tetragonal NbRh (P4/mmm)
functional: DFT (r2SCAN)
density of states within about 0.2 eV of the Fermi level: 0.783 states/eV per atom
mean Fermi velocity: 6.376 10⁵ m/s
shear modulus (Hill average): 81.76 GPa
Young's modulus (Hill average): 220.1 GPa
elastic constant C11: 380.9 GPa
elastic constant C12: 136.7 GPa

rhombohedral Ta₈NiC₄S₈ (R3̄m), +0.5% biaxial strain in the (0001) plane
functional: PET-OMat-S (machine-learned potential)
volume: 15.4 Å³/atom